| Compound | Space group | Method | Result |
|---|---|---|---|
| Pd9Nb2Hf | I4/mmm | r2SCAN meta-GGA | imaginary part of the interband dielectric function at 3 eV 29; imaginary part of the interband dielectric function at 5 eV 8.4 |
| Ta2CSe2 | R-3m | r2SCAN+rVV10 | imaginary part of the interband dielectric function at 3 eV 10; imaginary part of the interband dielectric function at 5 eV 9.6 |
| MnP-type ZrTe | - | r2SCAN meta-GGA | imaginary part of the interband dielectric function at 3 eV 13; imaginary part of the interband dielectric function at 5 eV 11 |
| SrCaFeSnO6 | F-43m | r2SCAN+U | imaginary part of the interband dielectric function at 3 eV 1.8; imaginary part of the interband dielectric function at 5 eV 1.0 |
| CuNi3Co | R3m | r2SCAN meta-GGA | imaginary part of the interband dielectric function at 3 eV 12; imaginary part of the interband dielectric function at 5 eV 4.1 |
| Ba2MgSn3 | Cm | r2SCAN meta-GGA | imaginary part of the interband dielectric function at 0.5 eV 12; imaginary part of the interband dielectric function at 0.75 eV 9.4; imaginary part of the interband dielectric function at 1 eV 16; imaginary part of the interband dielectric function at 1.25 eV 24; imaginary part of the interband dielectric function at 1.5 eV 18; imaginary part of the interband dielectric function at 2 eV 16 |
| Sn2Al3NiY3 | P-62m | r2SCAN meta-GGA | imaginary part of the interband dielectric function at 3 eV 17; imaginary part of the interband dielectric function at 5 eV 8.4 |
| In3Ir2La3 | P-62m | r2SCAN meta-GGA | imaginary part of the interband dielectric function at 3 eV 15; imaginary part of the interband dielectric function at 5 eV 7.8 |
| Zr4In2CN | P-3m1 | r2SCAN meta-GGA | imaginary part of the interband dielectric function at 0.5 eV 27; imaginary part of the interband dielectric function at 0.75 eV 29; imaginary part of the interband dielectric function at 1 eV 33; imaginary part of the interband dielectric function at 1.25 eV 27; imaginary part of the interband dielectric function at 1.5 eV 22; imaginary part of the interband dielectric function at 2 eV 20 |
| Cu15AuAl4 | P4/mmm | r2SCAN meta-GGA | imaginary part of the interband dielectric function at 3 eV 10; imaginary part of the interband dielectric function at 5 eV 6.3 |
| Mo3V2TiB4 | Amm2 | r2SCAN meta-GGA | imaginary part of the interband dielectric function at 0.5 eV 90; imaginary part of the interband dielectric function at 0.75 eV 55; imaginary part of the interband dielectric function at 1 eV 43; imaginary part of the interband dielectric function at 1.25 eV 35; imaginary part of the interband dielectric function at 1.5 eV 30; imaginary part of the interband dielectric function at 2 eV 28 |
| Y5Ru4Cu | P4/mmm | r2SCAN meta-GGA | imaginary part of the interband dielectric function at 0.5 eV 75; imaginary part of the interband dielectric function at 0.75 eV 34; imaginary part of the interband dielectric function at 1 eV 19; imaginary part of the interband dielectric function at 1.25 eV 17; imaginary part of the interband dielectric function at 1.5 eV 14; imaginary part of the interband dielectric function at 2 eV 14 |
| Al4NiY2Ge2 | I4/mmm | r2SCAN meta-GGA | imaginary part of the interband dielectric function at 0.5 eV 9.0; imaginary part of the interband dielectric function at 0.75 eV 12; imaginary part of the interband dielectric function at 1 eV 21; imaginary part of the interband dielectric function at 1.25 eV 21; imaginary part of the interband dielectric function at 1.5 eV 23; imaginary part of the interband dielectric function at 2 eV 17 |
| Pt12In3Sb | P4/mmm | r2SCAN meta-GGA | imaginary part of the interband dielectric function at 3 eV 18; imaginary part of the interband dielectric function at 5 eV 6.9 |
| BiIn2La | P4/mmm | r2SCAN+rVV10 | imaginary part of the interband dielectric function at 0.5 eV 82; imaginary part of the interband dielectric function at 0.75 eV 54; imaginary part of the interband dielectric function at 1 eV 42; imaginary part of the interband dielectric function at 1.25 eV 32; imaginary part of the interband dielectric function at 1.5 eV 29; imaginary part of the interband dielectric function at 2 eV 15 |
| InPtSc | Pnma | r2SCAN meta-GGA | imaginary part of the interband dielectric function at 3 eV 11; imaginary part of the interband dielectric function at 5 eV 8.8 |